Simulation summary

amorphous InGaZnO4 quenched at 270 K/ps, O atom (bonded to 1 In, 2 Ga and 1 Zn; 2.68 Å from the defect) at an O vacancy holding one H (charge +1; as H on metal; the missing O was bonded to 2 In and 2 Zn; nearest metals Zn at 1.7 Å, Zn at 2.0 Å, In at 2.1 Å, In at 3.0 Å and In at 3.5 Å)
functional: LAK on r2SCAN geometries
remark: such values missed their lab check; a learned potential made the glass
¹⁷O quadrupolar coupling constant C_Q: 3.67 MHz

silicon-I, substitutional Ag impurity paired with H in an interstitial position, net spin 1 μB at charge -1 and 0 μB at charge -2
functional: HSE06
remark: one charge would lose its carrier to a band; this level is far from its measurements; such values missed their lab check
relaxation energy in charge state -1, from the equilibrium geometry of charge state -2: 0.11 eV
HR factor, q = -1, starting at the q = -2 geometry: 5.7
effective harmonic phonon energy of the q = -1 potential energy curve in the -1/-2 configuration coordinate diagram: 20 meV
relaxation energy in charge state -2, from the equilibrium geometry of charge state -1: 0.11 eV
HR factor, q = -2, starting at the q = -1 geometry: 5.5
effective harmonic phonon energy of the q = -2 potential energy curve in the -1/-2 configuration coordinate diagram: 20 meV

AlPdLu (P-62m)
functional: RPBE + Boltzmann transport
remark: the same calculation in r2SCAN missed its lab check; the phonons aren't converged; the lattice has imaginary phonons at 295 K in one or more functionals
ρa(373 K), phonon-limited: 49.3 μΩ cm
c-axis phonon-limited resistivity at 373 K: 23.8 μΩ cm
average electrical resistivity over crystal directions at 373 K, phonon scattering only: 36.3 μΩ cm

amorphous SiO2 with 4.1 OH/nm², reaction O-H* + Zr(NMe2)4 → O-Zr(NMe2)3* + HNMe2 (Zr(NMe2)4 = tetrakis(dimethylamido)zirconium) at a full inhibitor layer of (dimethylamino)trimethylsilane (bound by SiMe3(NMe2) + H* → SiC3H9* + C2H7N; 2.8 per nm²), less one molecule per cell,, 1.45 nm² cell
functional: optB88-vdW//r2SCAN+rVV10
remark: not checked against measurements; one patch of a glass that a learned potential made; the slab has a lower form
ΔE, separated reactants → adsorbed products: -2.08 eV
overall reaction energy, separated reactants to separated products: -1.11 eV

Rh2MoO6 (P42/mnm), r2SCAN structure
functional: r2SCAN + Boltzmann transport with a constant relaxation time
remark: this method missed its lab check on Hall coefficients for a constant mean free path; it has a gap, or nearly one, in some functional, so may be no metal; the mean Hall coefficient's sign depends on the scattering that is assumed
weak-field ordinary Hall coefficient at 295 K with the magnetic field along the a axis: -20.5 ×10⁻¹⁰ m³/C
normal Hall coefficient at 295 K in a weak magnetic field parallel to c (negative for n-type conduction): -16.4 ×10⁻¹⁰ m³/C
ordinary RH at 295 K (low-field limit, directional average, negative if electron-like): -19.1 ×10⁻¹⁰ m³/C

SiH3OC(CH3)(CHC(CH3)(O))(ads) on Cu(111)
functional: RPBE//rev-vdW-DF2
remark: the same calculation in rev-vdW-DF2 missed its lab check; a lower, chelated state may have been missed; some starts fell apart, so it may be short-lived
adsorption energy E_ads (negative = bound): 0.87 eV
formation energy referenced to gas-phase CH4, H2O, SiH4 and H2: 7.07 eV

nickel monoaluminide (Pm-3m), pair of substitutional titanium atoms on the Al sublattice, CsCl type structure, 108-site supercell, 4.04 Å apart, on lattice sites 4.05 Å apart, sharing 2 host neighbours
functional: r2SCAN
V_rel(pair) − ΣV_rel(isolated defects): 0.1 Å^3
largest shift in position of any host atom: 0.03 Å
net Bader charge of titanium: 1.38 e
nearest Ti–Ni separation: 2.48 Å
Ti off-site displacement: 0.00 Å

Ga-doped monoclinic ZrO2 (P21/c) with Ga on 12.5% of cation sites and charge-compensating vacancies on 3.12% of O sites, clamped to the polar phase's (001) plane at -2% biaxial strain, in its own lowest orientation, one quasi-random Zr28Ga4O62 cell
functional: r2SCAN
remark: not checked against measurements
short lattice constant of the pseudocubic cell: 4.953 Å
bpc (apc ≤ bpc ≤ cpc): 5.177 Å
long-axis lattice parameter of the pseudocubic cell: 5.335 Å

gas-phase dissociative ionization e⁻ + TiCpBr2 → TiCpBr⁺ + Br + 2 e⁻
functional: B2GP-PLYP-D3(BJ)//ωB97X-D3(BJ)
remark: not checked against measurements
reaction threshold energy from thermochemistry at 0 K: 10.60 eV

Cu2O(100) with 5.6 bridging OH per nm² (a model of copper's native oxide), carrying the product of O-H* + Ru(PhEt)(Et-chd) → O-Ru(PhEt)(Et-chd·H)*, H2 adsorbed, 1.43 nm² cell, gas at 10 Pa
functional: transition-state theory on rev-vdW-DF2//r2SCAN+rVV10
remark: not checked against measurements
log10 θeq of the intact molecule at 250 °C, neglecting reactions: -7.1

bare RuAl(110), surface Ru atom (bonded to 6 Al and 4 Ru, and to Al of the adsorbate; level with the adsorbate-free surface's top heavy atom) beside reacted AlMe2Cl (split into C2H6Al (on Ru) and Cl (on Al and Ru)), coverage 1.00 per nm²
functional: PBEsol ΔSCF on r2SCAN+rVV10 geometries
remark: its lab check passed, but had no case like this; other products may be lower
ΔEB(Ru 3d5/2) relative to the substrate line: -0.03 eV

[TiCl5(H2O)]⁻ in aqueous solution, octahedral, singlet
functional: ωB97M-V/SMD//B3LYP-D4 with no outer waters
HOMO level: -9.700 eV
LUMO energy level (E_LUMO, potentially a diffuse state): -1.115 eV
implicit solvation energy: -214.1 kJ/mol
dipole moment (origin at the center of mass): 6.12 D

vacuum-separated Hf0.5Zr0.5O2 (010) slab containing 8 cation planes and constructed from the nonpolar orthorhombic structure (space group Pbcn), indexed on a 4.9 × 5.7 × 5.2 Å cell, Hf and Zr in alternate planes, bare
functional: PBEsol on r2SCAN+rVV10 geometries
remark: not checked against measurements
surface energy γ (mean of both faces): 1.32 J/m2
energy measured from that of the bulk P21/c monoclinic structure: 412.6 meV per cation
relative energy of the parent bulk polymorph, referenced to bulk monoclinic P21/c: 146.2 meV per cation
absolute difference in E_vac between the top and bottom surfaces: 0.44 eV

SiO2/Si(111) stack, O atom (bonded to 2 Si at 1.62 to 1.63 Å with an angle of 120°; 2.7 Å from the defect's centre; 5.8 Å into the amorphous SiO2 from the interface) at an O vacancy (charge 0; 5.1 Å into the amorphous SiO2 from the interface) in a stack
functional: r2SCAN ΔSCF on HSE06 geometries
remark: atoms' shifts narrowly missed their lab check; one small model of the interface
O 1s BE shift (reference: mean peak position inside the amorphous SiO2, defect absent): -0.12 eV

amorphous Al2O3 with 7.2 OH/nm², inhibitor layer of CF3C2H4SH (bound by CF3C2H4SH + OH* → C3H4SF3* + H2O), 1.11 nm² cell
functional: rev-vdW-DF2//r2SCAN+rVV10
remark: r2SCAN+rVV10 missed its lab check on layers' densities and losses; one patch of a glass that a learned potential made; the slab has a lower form
ΔE per molecule added, θ = 0 → 0.9 nm⁻²: -0.05 eV
ΔE per molecule added, θ = 0.9 → 1.8 nm⁻²: -0.09 eV

titanium nitride (Fm-3m), vacancies created by randomly removing Ti atoms, 2.9 per 100 lattice sites, or 6% of the Ti sites
functional: r2SCAN on PBEsol geometries
rough proportion of the projected density of states (PDOS) at the Fermi energy due to titanium: 89 %
rough proportion of the projected density of states (PDOS) at the Fermi energy due to nitrogen: 11 %

reaction Mo(N(CH3)2)4(g) + 2 N2H4(g) → Mo(s) + 8 HCN(g) + 12 H2(g)
functional: rev-vdW-DF2
remark: this method missed its lab check, putting depositions too far uphill
ΔE_rxn (electronic): 12.69 eV
reaction free energy at 200 °C with each gas at 1 bar: -1.47 eV
reaction free energy at 300 °C with each gas at 1 bar: -3.79 eV
reaction free energy at 400 °C with each gas at 1 bar: -6.13 eV

borophosphosilicate glass (BPSG) with 3 B and 2 P atoms per 14 Si atoms (Si28B6P4O75 cell), reaction B-O + HF → B-F + H-O of one molecule with one B-O bond, at one 1.36 Å bond picked for a low transition state, with the attacked B bonded to 3 O, and the leaving O to 1 B and 1 Si at an angle of 139° to the bond
functional: PBE0-D3(BJ) on r2SCAN+rVV10 geometries
remark: not checked against measurements; the glass is a bond-switching model
energy of the molecular precursor state relative to the gas-phase molecule plus the empty glass: -0.34 eV

polar orthorhombic Pca2₁ Hf0.5Zr0.5O2 with an O vacancy at the 180° domain wall on (010), with the tetragonal pattern reversed and the polar layers in register, which is locally Pbca, cations ordered in planes that alternate along c, charge 0, defect at (0.25, 0.75, 0.25) of the non-polar parent's cell, 3-fold O site, one defect per 53 Å² of wall
functional: HSE06 on r2SCAN+rVV10 geometries
remark: not checked against measurements
Eb to the domain wall (positive if attractive): 0.010 eV
unsigned energy difference of the defect between the two domains: 0.001 eV

an O vacancy near the interface of monoclinic HfO2(001) on amorphous SiO2, 0.2 Å into the monoclinic HfO2 from interface 1
functional: r2SCAN
remark: one site in one model; the defect moves or rebonds away from this site; the same calculation in HSE06 missed its lab check
+2/0 transition energy with respect to the valence-band top of monoclinic HfO2: 3.39 eV

dissociation of adsorbed SiBr2(CH3)2 into adsorbed SiBr(CH3)2 and Br on W(110)
functional: RPBE//rev-vdW-DF2
remark: the barrier may be too low, as DFT didn't follow the whole path; the top lies below the separated reactants or products
transition-state energy referenced to the vapour-phase reactant: 0.64 eV

CoSi2 (Fm-3m), free-standing 3.07 nm thick (111) film, 30 atomic layers, both faces Si-terminated and cut 0.77 Å above the next Co layer, with 8.2 F atoms/nm² adsorbed in an ordered layer on the top face, 300 K, current along [1-21]
functional: PBEsol on rescaled r2SCAN geometries
remark: not checked against measurements
ballistic conductance normalised to width: 27.7 G₀/nm
Sharvin conductance per unit cross section GSh/A: 0.701 ×10¹⁵ S/m²
ballistic conductance per unit area relative to bulk: 0.855
ratio of electrical conductivity to that of the bulk for a common constant relaxation time: 0.701
ballistic conductance normalized to the clean-film value in the same crystallographic direction: 0.919

gaseous OsCp⁻, triplet, anion of: (cyclopentadienyl)osmium
functional: ωB97X-D3(BJ)
remark: a ground state's spin is unsure
energy of zero-point vibrations: 2.207 eV

rutile titanium dioxide (P42/mnm), Ru in an interstitial position
functional: DD-RSH-CAM
remark: a lower state may be missing; this method missed its lab check on levels
E_ZPL (hole capture, initial charge +3): 2.17 eV
Franck–Condon relaxation energy on hole trapping by the +3 charge state: 0.87 eV
average phonon energy ⟨ħω⟩ for hole trapping at a defect of charge +3: 72 meV
lower bound on the electron–phonon coupling strength (Huang–Rhys S) for hole capture at defect charge +3: 12.1
classical activation energy for non-radiative capture of a hole by the defect with charge +3: 0.49 eV
luminescence band maximum for radiative capture of a hole by the defect with charge +3: 1.31 eV

Ru(0001), with a quarter layer of O in hcp hollows (2×2), Cl atom (in a molecule with no bond to the surface; bonded to 2 F) of intact adsorbed ClF3, coverage 0.99 per nm²
functional: r2SCAN+rVV10
remark: partly dissociated, with a bond stretched by over 18%; at best metastable, as a reacted form is lower
minimum bond distance r_min(Cl–F): 1.67 Å
longest Cl–F bond: 1.70 Å
height relative to the topmost heavy atom of the surface before adsorption: 1.9 Å

beta-silicon nitride, Si-site P paired with Si-site P, charge -2, C1 symmetry, local vibrational mode: the 2nd highest of 4 found about its light atoms, mostly of atoms other than the defect's P, in a phonon gap
functional: RPBE at r2SCAN's lattice
remark: its lab check passed, but had no case like this; further local modes may be missing
ω_harm: 820 cm-1

Si(001)-(2×1):H at an in-plane strain of +3.0%, reaction Ge (second layer) + Si (top layer) → Ge (top layer) + Si (second layer) (direct exchange between the top two layers; the two bonded atoms swap places directly, with no adatom or vacancy to help), 2.51 nm² cell
functional: HSE06-D3(BJ)//r2SCAN+rVV10
remark: not checked against measurements
activation energy Ea: 3.65 eV
backward reaction barrier: 3.53 eV

Si(001)/nitrided SiO2/HfO2 stack, O atom (bonded to 2 Si at 1.66 to 1.87 Å with an angle of 118°; 2.8 Å from the defect's centre; 1.3 Å into the amorphous SiO2 from the Si/SiO2 interface at the channel's upper face) at a Si dangling bond (backed by three Si) (charge -1; 0.5 Å into the Si from the Si/SiO2 interface at the channel's upper face) in a stack
functional: r2SCAN ΔSCF on HSE06 geometries
remark: atoms' shifts narrowly missed their lab check; one small model of the interface
O 1s core-level shift relative to the mean binding energy inside the defect-free amorphous SiO2 on the channel's upper face: -2.50 eV

the reaction Ni(CH2CCH2)(Cp)* → Ni(Cp)* + CH2CCH2* on Ni-terminated δ-Ni2Si(100) (axes b < a < c)
functional: RPBE//rev-vdW-DF2
remark: this method puts whole depositions too far uphill
ΔE of reaction with adsorbates at infinite separation: -0.29 eV

amorphous HfO2 with 6.7 OH per nm², reaction O-H* + Hf(MeCp)2Me(OMe) → O-Hf(MeCp)2(OMe)* + CH4 (Hf(MeCp)2Me(OMe) = methoxo(methyl)bis(methylcyclopentadienyl)hafnium) at a full inhibitor layer of acetylacetone (enol) (bound by Hacac + OH* → C5H7O2* + H2O; 3.3 per nm²), 1.19 nm² cell, gas at 10 Pa
functional: transition-state theory on ωB97M-V//r2SCAN+rVV10
remark: not checked against measurements; a higher saddle may lie on the way; a spectator ligand has slipped on or left its metal; a surface atom is drawn up, over an unknown barrier; an unconfirmed saddle; one patch of a glass that a learned potential made; with estimated vibrations
log10(k/s⁻¹) from the adsorbed state at 250 °C: -18.2

pristine (110) facet of rutile-type SnO2, surface Sn atom (bonded to 6 O; 1.2 Å below the surface's top heavy atom; one of 6 alike)
functional: r2SCAN ΔSCF on r2SCAN+rVV10 geometries
remark: its lab check passed, but had no case like this; its calibration, in a metal, may not carry over
EB(Sn 3d5/2) (E_vac = 0, calibrated to one experimental line): 492.40 eV

gas-phase reaction Nb(nPr)Cl4 → NbCl4 + nPr
functional: a collision-limit estimate on PBE0-D3(BJ)
remark: not checked against measurements
common logarithm of an upper bound on the high-pressure-limit rate constant in s⁻¹ at 200 °C: 3.5
common logarithm of an upper bound on the high-pressure-limit rate constant in s⁻¹ at 300 °C: 6.4
common logarithm of an upper bound on the high-pressure-limit rate constant in s⁻¹ at 400 °C: 8.4